DFT results

We ran r2SCAN on HSE06 geometries on Au on C's site in C in Fd-3m (charge +2, spin 1/2, about C3v symmetry, nucleus: Au with 7 C at 1.89 to 2.54 Å, part of the defect, 1.89 Å from the atom with the most spin) (remark: transition-metal guests' couplings missed their lab check; the orbital term is left out, and may be large) and found that its A_iso(¹⁹⁷Au) is -48.9 MHz and its ¹⁹⁷Au anisotropic hyperfine coupling b (A∥ = a + 2b) is 37.0 MHz. When a defect pair of a substitutional Au dopant and Cr in an interstitial position in silicon-I (charge -1, spin 2, about Cs symmetry, nucleus: Au with 4 Si at 2.32 to 2.48 Å and 1 Cr at 2.59 Å, part of the defect, 2.59 Å from the atom with the most spin) is calculated with HSE06 (remark: transition-metal guests' couplings missed their lab check; sensitive to the k-mesh; rough, as it's sensitive to the k-mesh), the A_iso(¹⁹⁷Au) is 8.41 MHz and the ¹⁹⁷Au anisotropic hyperfine coupling b (A∥ = a + 2b) is -2.83 MHz.